{"compound": "amorphous SiO2 with 4.1 OH/nm²", "system": "reaction [C4H9O3P]H* + HfI4 → [C4H9O3P]HfI3* + HI at a full inhibitor layer of butylphosphonic acid (bound by BuPO3H2 + OH* → PC4H10O3* + H2O; 3.4 per nm²), less one molecule per cell,, surface cell area 1.45 nm², p = 10 Pa", "method": "transition-state theory on optB88-vdW//r2SCAN+rVV10", "remark": "not checked against measurements; a chelated product may be lower; from a constrained structure, not a true saddle; one patch of a glass that a learned potential made; the products lie above the transition state; the slab has a lower form; with estimated vibrations", "log10 of the net rate per site in s⁻¹, ignoring competing reactions (150 °C)": 3.8, "log10 of the net rate per site in s⁻¹, ignoring competing reactions (250 °C)": 3.9, "log10 of the net rate per site in s⁻¹, ignoring competing reactions (350 °C)": 3.9}
{"compound": "amorphous Al2O3 with 7.2 OH/nm²", "system": "reaction O-H* + Si(nPr)Cl3 → O-Si(nPr)Cl2* + HCl (Si(nPr)Cl3 = trichloro(propyl)silane), surface cell area 1.11 nm², p = 10 Pa", "method": "transition-state theory on optB88-vdW//r2SCAN+rVV10", "remark": "r2SCAN+rVV10 missed its lab check on sticking probabilities; includes a surface proton's move; one patch of a glass that a learned potential made; other bonds change too; the slab has a lower form", "log10 of the net rate per site in s⁻¹, ignoring competing reactions (150 °C)": 4.3, "log10 of the net rate per site in s⁻¹, ignoring competing reactions (250 °C)": 4.1, "log10 of the net rate per site in s⁻¹, ignoring competing reactions (350 °C)": 3.5, "log10 of the net rate per site in s⁻¹, ignoring competing reactions (450 °C)": 2.8}
{"compound": "amorphous Si3N4 with 4.3 NH2 and 4.3 NH per nm²", "system": "reaction Mo(NtBu)2(NMe2)2 → MoC12H30N4* (in which the surface's N-Si bond parts; Mo(NtBu)2(NMe2)2 = bis(tert-butylimido)bis(dimethylamido)molybdenum), 2.33 nm² cell, gas at 10 Pa", "method": "transition-state theory on ωB97M-V//r2SCAN+rVV10", "remark": "r2SCAN+rVV10 missed its lab check on sticking probabilities; its edge-sharing tetrahedra may be unusually reactive; one patch of a glass that a learned potential made; other bonds change too; the slab has a lower form; with estimated vibrations", "log10 of the net rate per site in s⁻¹, ignoring competing reactions (150 °C)": -7.4, "log10 of the net rate per site in s⁻¹, ignoring competing reactions (250 °C)": -7.0, "log10 of the net rate per site in s⁻¹, ignoring competing reactions (350 °C)": -6.7, "log10 of the net rate per site in s⁻¹, ignoring competing reactions (450 °C)": -6.5}
{"compound": "amorphous HfO2 with 6.7 OH/nm²", "system": "reaction SiMe3Cl → SiMe3* + Cl* (SiMe3Cl = chlorotrimethylsilane), surface cell area 1.19 nm², p = 10 Pa", "method": "transition-state theory on ωB97M-V//r2SCAN+rVV10", "remark": "r2SCAN+rVV10 missed its lab check on sticking probabilities; a lower path may exist; one patch of a glass that a learned potential made; the product can fall back, so it assumes a further step that takes 1 s; with estimated vibrations", "log10 of the net rate per site in s⁻¹, ignoring competing reactions (150 °C)": -2.1, "log10 of the net rate per site in s⁻¹, ignoring competing reactions (250 °C)": -1.9, "log10 of the net rate per site in s⁻¹, ignoring competing reactions (350 °C)": -1.8, "log10 of the net rate per site in s⁻¹, ignoring competing reactions (450 °C)": -2.8}
{"compound": "clean TiN(100)", "system": "reaction Ru(tmm)(CO)3 → Ru(tmm)(CO)2* + CO* (Ru(tmm)(CO)3 = tricarbonyl(trimethylenemethane)ruthenium) at a full inhibitor layer of N,N-dimethylaniline (bound by PhNMe2 → C8H10N* + ½ H2; 2.2 per nm²), less one molecule per cell,, surface cell area 1.78 nm², p = 10 Pa", "method": "transition-state theory on rev-vdW-DF2//r2SCAN+rVV10", "remark": "not checked against measurements; its electronic state is in doubt; the product can fall back, so it assumes a further step that takes 1 s; with estimated vibrations", "log10 of the net rate per site in s⁻¹, ignoring competing reactions (150 °C)": -7.8, "log10 of the net rate per site in s⁻¹, ignoring competing reactions (250 °C)": -8.9, "log10 of the net rate per site in s⁻¹, ignoring competing reactions (350 °C)": -9.6}
{"compound": "bare Cu(111)", "system": "reaction MoO2Cl2 → MoO2Cl* + Cl* at a full inhibitor layer of pyridine (bound by pyridine → C5H4N* + ½ H2; 4.7 per nm²), less one molecule per cell,, 1.48 nm² cell, gas at 10 Pa", "method": "transition-state theory on r2SCAN+rVV10", "remark": "not checked against measurements; the inhibitors move aside, over an unknown barrier; the product can fall back, so it assumes a further step that takes 1 s; with estimated vibrations", "log10 of the net rate per site in s⁻¹, ignoring competing reactions (250 °C)": 3.5, "log10 of the net rate per site in s⁻¹, ignoring competing reactions (400 °C)": 1.5, "log10 of the net rate per site in s⁻¹, ignoring competing reactions (550 °C)": -1.1}
{"compound": "bare Ru(0001) surface", "system": "reaction Ti(NMe2)4 → Ti(NMe2)3* + NMe2* (Ti(NMe2)4 = tetrakis(dimethylamido)titanium) at a full inhibitor layer of butanethiol (bound by BuSH → C4H9S* + ½ H2; 5.7 per nm²), less one molecule per cell,, surface cell area 1.57 nm², p = 10 Pa", "method": "transition-state theory on rev-vdW-DF2//r2SCAN+rVV10", "remark": "not checked against measurements; from a constrained structure, not a true saddle; the final products' energy is unknown; with estimated vibrations", "log10 of the net rate per site in s⁻¹, ignoring competing reactions (150 °C)": -63.5, "log10 of the net rate per site in s⁻¹, ignoring competing reactions (250 °C)": -52.7, "log10 of the net rate per site in s⁻¹, ignoring competing reactions (350 °C)": -45.3}
{"compound": "amorphous InGaZnO4 with 6.9 OH/nm²", "system": "reaction HfCl4 → HfCl3* + Cl*, surface cell area 1.16 nm², p = 10 Pa", "method": "transition-state theory on HSE06-D3(BJ)//r2SCAN+rVV10", "remark": "r2SCAN+rVV10 missed its lab check on sticking probabilities; a lower path may exist; an unconfirmed saddle; includes a rearrangement of the surface; one patch of a glass that a learned potential made; other bonds change too; the adsorbed molecule has a nearly broken bond; the product can fall back, so it assumes a further step that takes 1 s; the slab has a lower form; with estimated vibrations", "log10 of the net rate per site in s⁻¹, ignoring competing reactions (150 °C)": -5.3, "log10 of the net rate per site in s⁻¹, ignoring competing reactions (250 °C)": -2.1, "log10 of the net rate per site in s⁻¹, ignoring competing reactions (350 °C)": -1.3, "log10 of the net rate per site in s⁻¹, ignoring competing reactions (450 °C)": -1.0}
{"compound": "model native oxide of Mo: a-MoO3, 4.1 OH nm⁻²", "system": "reaction O-H* + Hf(NMe2)4 → O-Hf(NMe2)3* + HNMe2 (Hf(NMe2)4 = tetrakis(dimethylamido)hafnium) at a full inhibitor layer of aniline (bound by aniline + OH* → C6H6N* + H2O; 2.7 per nm²), less one molecule per cell,, surface cell area 1.46 nm², p = 10 Pa", "method": "transition-state theory on HSE06-D3(BJ)//r2SCAN+rVV10", "remark": "not checked against measurements; from a constrained structure, not a true saddle; one patch of a glass that a learned potential made; the true top may be higher; with estimated vibrations", "log10 of the net rate per site in s⁻¹, ignoring competing reactions (150 °C)": 4.0, "log10 of the net rate per site in s⁻¹, ignoring competing reactions (250 °C)": 4.1, "log10 of the net rate per site in s⁻¹, ignoring competing reactions (350 °C)": 4.0}
{"compound": "bare Mo(110) surface", "system": "reaction [C5H14NSi]* + SiH2(NEt2)2 → NEt2* + [C5H14NSi]SiH2(NEt2)* (SiH2(NEt2)2 = bis(diethylamino)silane) at a full inhibitor layer of (dimethylamino)trimethylsilane (bound by SiMe3(NMe2) → SiC5H14N* + ½ H2; 2.0 per nm²), surface cell area 1.54 nm², p = 10 Pa", "method": "transition-state theory on r2SCAN+rVV10", "remark": "not checked against measurements; from a constrained structure, not a true saddle; the final products' energy is unknown; with estimated vibrations", "log10 of the net rate per site in s⁻¹, ignoring competing reactions (150 °C)": -35.9, "log10 of the net rate per site in s⁻¹, ignoring competing reactions (250 °C)": -29.7, "log10 of the net rate per site in s⁻¹, ignoring competing reactions (350 °C)": -25.4}
{"compound": "bare W(110) surface", "system": "reaction C4H9* → C4H8 + H* at a full inhibitor layer of butanethiol (bound by BuSH → C4H9* + S* + ½ H2; 2.7 per nm²), surface cell area 1.48 nm²", "method": "transition-state theory on r2SCAN+rVV10", "remark": "this method missed its lab check on layers' densities and losses; the loss may only thin the layer", "log10 of the net rate per site in s⁻¹, ignoring competing reactions (150 °C)": 3.1, "log10 of the net rate per site in s⁻¹, ignoring competing reactions (250 °C)": 6.0, "log10 of the net rate per site in s⁻¹, ignoring competing reactions (350 °C)": 8.0, "log10 of the net rate per site in s⁻¹, ignoring competing reactions (450 °C)": 9.3}